Simulation summary

Compound & Symmetry & System & Theory & Remark & Highest phonon energy [meV] \\
\hline
RhNiAs & P4/nmm, tetragonal & - & r²SCAN & - & 40 \\
LaOsSi3 & I4mm & - & PBEsol + SOC & - & 54 \\
Au4Al3 & I4/mmm & - & PBEsol + SOC & - & 45 \\
YB & Cmcm & - & r²SCAN & - & 120 \\
Pt$_{3}$NiLa$_{2}$Si$_{4}$ & P-4m2, tetragonal & - & r²SCAN & - & 42 \\
CaF$_{2}$ (calcium fluoride) & Fm-3m, cubic & free holes & PBEsol on HSE06 bands & The power factor isn't converged with the carriers' mesh of wavevectors; At their thermal speed the carriers would travel less than 0.5 nm between collisions, so transport in bands, which the calculation assumes, doesn't hold & 59 \\
Ir (iridium) & P6$_{3}$/mmc, hexagonal & - & r²SCAN & - & 25 \\
cubic NbBaO$_{3}$ & - & - & r²SCAN & - & 84 \\
MoZrP & P-62m, hexagonal & - & r²SCAN & - & 54 \\
RhMnTi$_{2}$ & P4/mmm, tetragonal & - & r²SCAN & - & 48 \\
Y4PdAl & F-43m & - & r²SCAN & - & 27 \\
CoScC$_{2}$ & P4/nmm, tetragonal & - & r²SCAN & - & 150 \\